[r2SCAN] tetragonal In2Al5As7 (No. 119): lattice constant a = 4.097 Å, unit-cell parameter c = 40.61 Å, crystal density = 4.330 g/cm^3, average nearest-neighbour interatomic distance = 2.489 Å
[PBEsol] hexagonal HfNiP (No. 187), -1.2% (0001) biaxial strain: volume per atom = 14 Å3/atom
[TASK] hexagonal Mg5ZnO6 (No. 187): theoretical minimum direct band gap = 4.652 eV
[r2SCAN] LaBr2I (Cmcm): volume per atom = 35 Å3/atom